DFT results

* a 2-atom Zn cluster on monolayer WSe2, unreacted with the surface: r²SCAN+rVV10 (remark: this method missed its lab check) energy of the heaped or upright form less the flat-lying form 0.26 eV
* 5-atom tungsten nucleus on the surface of monolayer WS$_2$, unreacted with the surface: rev-vdW-DF2 (remark: the same calculation in r2SCAN+rVV10 missed its lab check; rests on an intact structure that is metastable against reacting with the surface) energy of the heaped or upright form less the flat-lying form -2.31 eV
* tungsten cluster containing 5 atoms, supported on aluminum(111), unreacted with the surface: GGA-PBEsol (remark: the same calculation in r2SCAN+rVV10 missed its lab check; rests on an intact structure that is metastable against reacting with the surface) energy of the heaped or upright form less the flat-lying form 0.08 eV
* gold cluster containing 4 atoms, supported on ruthenium(0001), unreacted with the surface: r²SCAN+rVV10 (remark: this method missed its lab check; a larger cell may hold a lower, longer shape; the program warned about an electronic state) energy of the heaped or upright form less the flat-lying form 0.75 eV
* 2-atom Sn cluster on TiN(111) capped by 1 ML NH occupying the N sites of the following layer, unreacted with the surface: r²SCAN+rVV10 (remark: this method missed its lab check; an idealized termination) energy of the heaped or upright form less the flat-lying form 0.58 eV
* 3-atom Cu cluster on bare hexagonal La2O3(0001), unreacted with the surface: rev-vdW-DF2 (remark: the same calculation in r2SCAN+rVV10 missed its lab check) energy of the heaped or upright form less the flat-lying form 0.29 eV
* Cu 6-atom cluster on dimerized Si(100)-(2×1) carrying a single H on every dimer atom, unreacted with the surface: HSE06+D3(BJ)//r²SCAN+rVV10 (remark: the same calculation in r2SCAN+rVV10 missed its lab check; rests on an intact structure that is metastable against reacting with the surface; the flat form isn't level) energy of the heaped or upright form less the flat-lying form -0.04 eV
* cluster of 2 Rh atoms on the bare RuAl(110) surface, unreacted with the surface: RPBE (remark: the same calculation in r2SCAN+rVV10 missed its lab check) energy of the heaped or upright form less the flat-lying form 2.70 eV
* 6-atom niobium nucleus on the surface of monolayer MoS$_2$, unreacted with the surface: rev-vdW-DF2 (remark: the same calculation in r2SCAN+rVV10 missed its lab check) energy of the heaped or upright form less the flat-lying form -2.44 eV
* tin cluster containing 4 atoms, supported on copper(100), unreacted with the surface: r²SCAN+rVV10 (remark: this method missed its lab check) energy of the heaped or upright form less the flat-lying form 1.12 eV
* indium cluster containing 3 atoms, supported on molybdenum(110), unreacted with the surface: RPBE (remark: the same calculation in r2SCAN+rVV10 missed its lab check) energy of the heaped or upright form less the flat-lying form 1.02 eV
* cluster of 4 Ta atoms on the bare AlN(10-10) surface, unreacted with the surface: HSE06+D3(BJ)//r²SCAN+rVV10 (remark: the same calculation in r2SCAN+rVV10 missed its lab check; the program warned about an electronic state; the flat form isn't level) energy of the heaped or upright form less the flat-lying form 1.28 eV
* Cu6 on F-terminated α-Al$_2$O$_3$(0001) (bridging F density 15.3 nm⁻²), unreacted with the surface: HSE06+D3(BJ)//r²SCAN+rVV10 (remark: the same calculation in r2SCAN+rVV10 missed its lab check) energy of the heaped or upright form less the flat-lying form 0.29 eV
* a 4-atom Mo cluster on α-cristobalite SiO2(101) with 4.9 NH2 per nm², unreacted with the surface: HSE06+D3(BJ)//r²SCAN+rVV10 (remark: the same calculation in r2SCAN+rVV10 missed its lab check; may include a change of the surface itself; the surface is metastable, as it has a lower form) energy of the heaped or upright form less the flat-lying form -0.25 eV
* a 6-atom Pd cluster on Co(0001), unreacted with the surface: r²SCAN+rVV10 (remark: this method missed its lab check; a larger cell may hold a lower, longer shape) energy of the heaped or upright form less the flat-lying form 1.68 eV
* a 3-atom W cluster on monolayer MoSe2, unreacted with the surface: r²SCAN+rVV10 (remark: this method missed its lab check; rests on an intact structure that is metastable against reacting with the surface; the flat form isn't level) energy of the heaped or upright form less the flat-lying form 0.07 eV